With HSE, we obtain for an O vacancy neighboring a substitutional C impurity at the O site in beta-Ga2O3 [C2/m, #12] (charge -1, spin 1/2, on the O site with 3 Ga at a mean 1.91 Å and the O site with 4 Ga at a mean 2.01 Å, about Cs symmetry, nucleus: Ga with 3 O at 1.86 to 1.89 Å, with the most spin) (remark: this charge is never the stable one; the isotropic part lacks core polarization) a principal value of A(⁶⁹Ga) closest to zero of 3107 MHz, a ⁶⁹Ga principal hyperfine coupling constant (second largest in magnitude) of 3107 MHz and a largest-magnitude principal value of the ⁶⁹Ga hyperfine tensor of 3366 MHz. With HSE, we obtain for a substitutional Zn impurity at the Ga site neighboring a substitutional B impurity at the Ga site in GaN (charge 0, spin 1/2, about C1 symmetry, nucleus: Ga with 4 N at 1.92 to 1.94 Å, 1.94 Å from the atom with the most spin) (remark: the isotropic part lacks core polarization) a principal value of A(⁶⁹Ga) closest to zero of -88.6 MHz, a ⁶⁹Ga principal hyperfine coupling constant (second largest in magnitude) of -96.4 MHz and a largest-magnitude principal value of the ⁶⁹Ga hyperfine tensor of -100 MHz.